Computed values

According to r2SCAN, an In atom (bonded to 6 O; 3.99 Å from the defect) at interstitial H (charge -1; as a hydroxyl; nearest metals In at 2.7 Å, In at 2.8 Å, In at 2.8 Å, In at 2.8 Å and In at 2.9 Å) in indium zinc oxide (amorphous, 5 In per 1 Zn) (remark: such values missed their lab check, which had only other elements; a learned potential made the glass; metals trap two of the electrons, and in HSE06 such forms are almost never as stable as charge +1; includes a lasting rearrangement of the glass) has a ¹¹⁵In quadrupolar coupling constant C_Q of -174 MHz and a quadrupole asymmetry parameter η of 0.75.
At the PBE0-D3(BJ)/SMD//B3LYP-D4 with no outer waters and a literature proton hydration energy level, the proton dissociation step [Fe(C3H4N2)(H2O)5]^3+ <=> [Fe(C3H4N2)(OH)(H2O)4]^2+ + H^+ in water (ligand, in any protonation state: imidazole) (remark: the same calculation in ωB97M-V/SMD missed its lab check; the method's mean absolute error on like measurements is 4.1 log units) shows a pKa value at 25 °C of -5.1.
At the PBEsol + Boltzmann transport with a constant mean free path level, LuAl in Pbcm (relaxed using the r2SCAN functional, c the shortest axis and b the longest) (remark: the same calculation in r2SCAN missed its lab check; the mean Hall coefficient's sign depends on the scattering that is assumed) shows a weak-field ordinary Hall coefficient at 295 K with the magnetic field along the a axis of -1.61 ×10⁻¹⁰ m³/C, an ordinary Hall effect (OHE) coefficient in a weak b-axis magnetic field at 295 K (negative for electrons) of -0.605 ×10⁻¹⁰ m³/C, a RH (ordinary, B → 0, B ∥ c, T = 295 K, negative if electron-like) of 1.61 ×10⁻¹⁰ m³/C and a directional mean of the ordinary Hall coefficient for ωcτ ≪ 1 at 295 K (RH < 0 for electrons) of -0.202 ×10⁻¹⁰ m³/C.
According to PBEsol (partly with r2SCAN force constants) + T-matrix and Boltzmann transport, a Ga atom occupying a Si lattice site (Ga_Si) in 3C-SiC in F-43m (charge -1, defect conc. 1E20 cm-3, w/o free-carrier scattering) (remark: the same calculation in r2SCAN missed its lab check on dopants that give free carriers; the defect's scattering is probably a little low; may not be converged in the phonon mesh) has a 300 K lattice thermal conductivity with phonon MFPs boundary-limited to 20 nm of 30.3 W m-1 K-1, a 300 K lattice thermal conductivity with phonon MFPs boundary-limited to 100 nm of 67.8 W m-1 K-1 and a 300 K lattice thermal conductivity with phonon MFPs boundary-limited to 1000 nm of 118 W m-1 K-1.
According to ωB97M-V//r2SCAN+rVV10, the etch reaction ZnO(s) + 2 HCl(g) + pyridine(g) → ZnCl2(py)(g) + H2O(g) (py = pyridine) of ZnO (bulk) in P63mc (remark: only r2SCAN+rVV10 has a lab check's verdict) has an energy change of the overall reaction per etched atom of -1.12 eV.
At the RPBE//r2SCAN+rVV10 level, the reaction Y* + 3 F* + HI(g) → Y vacancy + YF2I(g) + HF(g) at a top Y atom (originally bonded to 8 F) on (010) YF3 (1.66 nm² surface cell) (remark: r2SCAN+rVV10 missed its lab check on which materials etch) shows an energy change of the overall reaction per etched atom of 3.59 eV.
At the scalar-relativistic Hartree-Fock level, the isolated neutral Hf–Os diatomic system (lowest-energy state found, with respect to the isolated atoms) (remark: not checked against measurements; lacks spin-orbit coupling, which matters here) shows an interatomic potential at 1.8 Å of 3.974 eV and an interatomic potential at 2 Å of 1.138 eV.
According to r2SCAN + one-dimensional multiphonon theory with HSE06 coupling, a N atom occupying an O lattice site (N_O) in InGaZnO4 in P2/m (cation-ordered structure, O site coordinated by 2 Ga + 2 Zn (mean distance 1.99 Å), total magnetic moment 2 μB for q = +3 and 1 μB for q = +2) (remark: one charge is never the lowest (negative U); the spin is unsure; from an extrapolated curve; other routes probably dominate; depends on where the coupling is taken; such values missed their lab check badly, and real capture can be far faster) has an electron-capture cross section of the +3 charge state at 300 K, direct multiphonon process of 2.4e-15 cm².